At the r²SCAN level, K2NiF4-type Ca2SiO4 [I4/mmm, No. 139] (under biaxial strain of +2% in the (100) plane, other dimensions fixed) (remark: without LO-TO splitting) shows a highest-frequency Γ mode without LO–TO splitting of 729 cm-1.